DFT results

| formula | system | theory | remark | ¹⁷O QCC (C_Q) [MHz] |
|---|---|---|---|---|
| amorphous InGaZnO4 of low density (5.53 g/cm³) | O atom (bonded to 1 Ga and 2 Zn at 1.81 to 1.95 Å), defect-free, quenched sample 6 | LAK on r²SCAN geometries | such values missed their lab check; a learned potential made the glass | 3.82 |